Simulation summary

Crystal, Case, Method, Remark, Result
bare Cu(111), "O atom (in C5MoO5; bonded to C; one of 5 alike) of the adsorbed product of the step Mo(CO)6 → Mo(CO)5* + CO*, coverage 1.14 per nm²", r²SCAN+rVV10, the product may have lower forms, length of the O–C bond 1.15 Å; perpendicular height above the outermost heavy atom of the adsorbate-free substrate 2.8 Å
"bare, unpassivated (110) NiAl", "O atom (bonded to C; one of 4 alike) of intact adsorbed Mo(CO)6, coverage 1.08 per nm²", r²SCAN+rVV10, "at best metastable, as a reacted form is lower", length of the O–C bond 1.14 Å; perpendicular height above the outermost heavy atom of the adsorbate-free substrate 3.3 Å
bare C54-TiSi2(001), "O atom (bonded to C, and to Ti of the surface) of intact adsorbed acetylacetone (enol), coverage 0.64 per nm²", r²SCAN+rVV10, "the thin slab distorts; the surface is metastable, as it has a lower form", length of the O–C bond 1.32 Å; bond length between adsorbate O and surface Ti 1.87 Å; perpendicular height above the outermost heavy atom of the adsorbate-free substrate 2.0 Å
gaseous 4-methylamino-3-penten-2-one (Hacnac), "O atom (bonded to C; accepting an H bond from N), isolated molecule", r²SCAN+rVV10, -, "length of the O–C bond 1.25 Å; accepted H-bond length (H···acceptor, N donor) 1.74 Å"
pristine iridium (111) substrate, "O atom (bonded to C, and to Ir of the surface; accepting an H bond from O) of intact adsorbed acetylacetone (enol), coverage 0.98 per nm²", r²SCAN+rVV10, -, "length of the O–C bond 1.40 Å; bond length between adsorbate O and surface Ir 2.04 Å; accepted H-bond length (H···acceptor, O donor) 1.60 Å; perpendicular height above the outermost heavy atom of the adsorbate-free substrate 2.0 Å"
4H-silicon carbide, "interstitial O (Oᵢ), 4H polytype, charge 0, Cs symmetry", PBEsol at r²SCAN's lattice, -, O-C bond distance at the defect site 1.409 Å
gaseous tetraethoxotitanium (Ti(OEt)4), "O atom (bonded to C and Ti; one of 4 alike), isolated molecule", r²SCAN+rVV10, -, length of the O–C bond 1.40 Å; length of the O–Ti bond 1.80 Å
"amorphous Si₃N₄ (NH₂: 4.3 nm⁻², NH: 4.3 nm⁻²)", "O atom (bonded to C, and to Si of the surface) of intact adsorbed MeCHO, coverage 0.86 per nm²", r²SCAN+rVV10, "one small patch, and a learned potential made the glass; the surface is metastable, as it has a lower form; at best metastable, as a reacted form is lower", length of the O–C bond 1.39 Å; bond length between adsorbate O and surface Si 1.76 Å; perpendicular height above the outermost heavy atom of the adsorbate-free substrate -0.3 Å
bare Ru(0001), "O atom (bonded to C, and to Ru of the surface; one of 3 alike) of intact adsorbed tricarbonyl(1,3-cyclohexadiene)ruthenium, coverage 0.99 per nm²", r²SCAN+rVV10, "at best metastable, as a reacted form is lower", length of the O–C bond 1.25 Å; bond length between adsorbate O and surface Ru 2.14 Å; perpendicular height above the outermost heavy atom of the adsorbate-free substrate 2.1 Å
gaseous bis(acetylacetonato)tin (Sn(acac)2), "O atom (bonded to C and Sn; one of 4 alike), isolated molecule", r²SCAN+rVV10, -, length of the O–C bond 1.26 Å; length of the O–Sn bond 2.26 Å
bare (001) surface of monoclinic HfO₂, "O atom (in C2H3O; bonded to C, and to Hf of the surface) of reacted acetic acid (split into C2H3O (on Hf and O) and OH (on Hf)), coverage 0.95 per nm²", r²SCAN+rVV10, "the surface is metastable, as it has a lower form; other products may be lower", length of the O–C bond 1.24 Å; bond length between adsorbate O and surface Hf 2.13 Å; perpendicular height above the outermost heavy atom of the adsorbate-free substrate 0.4 Å
gaseous tetraethoxysilane (Si(OEt)4), "O atom (bonded to C and Si; one of 4 alike), isolated molecule", r²SCAN+rVV10, -, length of the O–C bond 1.43 Å; length of the O–Si bond 1.63 Å
pristine molybdenum (110) substrate, "O atom (in C4O4W; bonded to C, and to 2 Mo of the surface) of the adsorbed product of the step W(CO)5* → W(CO)4* + CO* (earlier: W(CO)6 dissociates at its bond to CO), coverage 0.89 per nm²", r²SCAN+rVV10, the product may have lower forms, length of the O–C bond 1.35 Å; min. O-Mo bond length (to surface) 2.11 Å; d_max(O–Mo_surf) 2.32 Å; perpendicular height above the outermost heavy atom of the adsorbate-free substrate 1.8 Å
"bare, unpassivated (100) TiN", "O atom (bonded to C, and to Ti of the surface; accepting an H bond from O) of intact adsorbed hexafluoroacetylacetone (enol), coverage 0.86 per nm²", r²SCAN+rVV10, "at best metastable, as a reacted form is lower", "length of the O–C bond 1.34 Å; bond length between adsorbate O and surface Ti 2.01 Å; accepted H-bond length (H···acceptor, O donor) 1.91 Å; perpendicular height above the outermost heavy atom of the adsorbate-free substrate 2.0 Å"
hydroxylated m-ZrO₂(1̄11) slab with 4.5 bridge-bonded OH per nm² of surface, "O atom (in C5H9O2; bonded to C, and to Zr of the surface; accepting an H bond from O; one of 2 alike) of reacted tBuCOOH (split into C5H9O2 (on Zr) and H (on O)), coverage 0.75 per nm²", r²SCAN+rVV10, other products may be lower, "length of the O–C bond 1.26 Å; bond length between adsorbate O and surface Zr 2.32 Å; accepted H-bond length (H···acceptor, O donor) 1.89 Å; perpendicular height above the outermost heavy atom of the adsorbate-free substrate 0.7 Å"
pristine rhodium (111) substrate, "O atom (in C6H5CoO; bonded to C, and to Rh of the surface) of the adsorbed product of the step CoCp(CO)2 → Co(C5H5)(CO)* + CO*, coverage 1.01 per nm²", r²SCAN+rVV10, the product may have lower forms, length of the O–C bond 1.23 Å; bond length between adsorbate O and surface Rh 2.19 Å; perpendicular height above the outermost heavy atom of the adsorbate-free substrate 2.1 Å
bare MgO(100), "surface O atom (bonded to C of the adsorbate; 3.5 Å above the adsorbate-free surface's top heavy atom) beside reacted CF2 (split into CO (with O from the slab, on Mg) and 2 × F (on Mg)), coverage 0.71 per nm²", r²SCAN+rVV10, other products may be lower, O(surface)-C(adsorbate) bond distance 1.13 Å
amorphous SiO₂ with 4.1 Si-CH₃ groups/nm², "O atom (in CH2O2; bonded to C, and to Si of the surface) of reacted HCOOH (turned into C2H5O2 (with CH3 from the slab, on Si)), coverage 0.69 per nm²", r²SCAN+rVV10, "one small patch, and a learned potential made the glass; other products may be lower", length of the O–C bond 1.42 Å; bond length between adsorbate O and surface Si 1.63 Å; perpendicular height above the outermost heavy atom of the adsorbate-free substrate -0.5 Å
"α-Al₂O₃ (0001) (hydroxylated, bridging OH: 15.3 nm⁻²)", "O atom (bonded to C; accepting 2 H bonds from O) of intact adsorbed CF3COOH, coverage 0.73 per nm²", r²SCAN+rVV10, "partly dissociated, with a bond stretched by over 18%", length of the O–C bond 1.23 Å; smallest hydrogen–acceptor separation in hydrogen bonds donated to this atom by oxygen 1.93 Å; perpendicular height above the outermost heavy atom of the adsorbate-free substrate 2.5 Å
"bare, unpassivated (110) RuAl", "O atom (bonded to C; one of 2 alike) of intact adsorbed Cr(CO)6, coverage 1.00 per nm²", r²SCAN+rVV10, "at best metastable, as a reacted form is lower", length of the O–C bond 1.15 Å; perpendicular height above the outermost heavy atom of the adsorbate-free substrate 4.5 Å
bare a-InGaZnO₄, "O atom (in C6H15O3Si; bonded to C and Si; one of 2 alike) of reacted Si(OEt)4 (split into C6H15O3Si (on O and Zn) and C2H5O (on Zn)), coverage 0.86 per nm²", r²SCAN+rVV10, "one small patch, and a learned potential made the glass; other products may be lower", length of the O–C bond 1.44 Å; length of the O–Si bond 1.61 Å; perpendicular height above the outermost heavy atom of the adsorbate-free substrate 1.2 Å
pristine tungsten (110) substrate, "O atom (in CO; bonded to C, and to 2 W of the surface) of the adsorbed product of the step Mo(CO)6 → Mo(CO)5* + CO*, coverage 0.88 per nm²", r²SCAN+rVV10, the product may have lower forms, length of the O–C bond 1.27 Å; min. O-W bond length (to surface) 2.32 Å; d_max(O–W_surf) 2.35 Å; perpendicular height above the outermost heavy atom of the adsorbate-free substrate 2.0 Å
"OH- and H-passivated Si(100)-2×1 (one of each per dimer, OH lining one side of the row and H the other)", "O atom (in C2H4O2; bonded to C, and to Si of the surface) of reacted acetic acid (inserted into a surface Si-Si bond), coverage 0.85 per nm²", r²SCAN+rVV10, other products may be lower, length of the O–C bond 1.42 Å; bond length between adsorbate O and surface Si 1.66 Å; perpendicular height above the outermost heavy atom of the adsorbate-free substrate -0.4 Å
"AlN(0001), with NH2 on three in four of the top Al atoms and NH3 on the rest", "O atom (in CHO2, which has no bond to the surface; bonded to C; accepting 2 H bonds from N; one of 2 alike) of reacted HCOOH (split into CHO2 (with no bond to the surface) and H (on N)), coverage 1.00 per nm²", r²SCAN+rVV10, the slab has an unscreened polarization field; other products may be lower, length of the O–C bond 1.24 Å; smallest hydrogen–acceptor separation in hydrogen bonds donated to this atom by nitrogen 2.02 Å; perpendicular height above the outermost heavy atom of the adsorbate-free substrate 2.3 Å